{"formula": "wurtzite AlN", "sg": "P63mc", "case": "Cr on Al's site, charge +1, spin 1, about C3v symmetry, nucleus: Al with 4 N at 1.87 to 1.94 Å, 3.07 Å from the atom with the most spin, mean of 3 alike", "xc": "r²SCAN on HSE06 geometries", "²⁷Al C_Q [MHz]": 6.17, "∫(ρ↑ − ρ↓) dV over the atom's Voronoi cell [electrons]": 0.006}